DFT results

r2SCAN on HSE06 geometries predicts that W on Hf's site next to a vacancy of O in HfZrO4 [Pc] (polar orthorhombic phase, Hf and Zr in alternate (001) planes, charge +1, spin 1/2, on the O site with 2 Hf and 2 Zr at a mean 2.19 Å, about C1 symmetry, nucleus: Zr with 7 O at 2.02 to 2.27 Å, 3.44 Å from the atom with the most spin) has a spin density integrated over the atom's Voronoi cell of 0.009 electrons.
HSE06 predicts that a defect pair of Sc replacing Hf and a H interstitial defect in HfO2 [Pca21] (charge -1, spin 1/2, about C1 symmetry, nucleus: Hf with 7 O at 2.05 to 2.30 Å and 1 H at 2.32 Å, 2.32 Å from the atom with the most spin) (remark: this charge is never the stable one; the electron may be partly the host's own) has a spin density integrated over the atom's Voronoi cell of 0.097 electrons, a s contribution to the site's PAW-sphere spin magnetisation of 0.001 electrons, a PAW-sphere p spin population of the atom of 0.001 electrons and an integrated d spin density inside the atomic PAW sphere of 0.095 electrons.
r2SCAN on HSE06 geometries predicts that a defect pair of Cl replacing O and La replacing Zr in monoclinic ZrO2 (charge -1, spin 1/2, on the O site with 3 Zr at a mean 2.09 Å, about C1 symmetry, nucleus: O with 4 Zr at 2.11 to 2.38 Å, 2.13 Å from the atom with the most spin) has a spin density integrated over the atom's Voronoi cell of 0.063 electrons.
PBEsol on HSE06 geometries gives a defect pair of a substitutional B dopant and a substitutional S dopant in diamond-cubic Ge [Fd-3m] (at the measured lattice, charge 0, spin 1/2, about Cs symmetry, nucleus: Ge with 4 Ge at 2.44 to 2.45 Å, 3.94 Å from the atom with the most spin, mean of 2 alike) a spin density integrated over the atom's Voronoi cell of 0.020 electrons.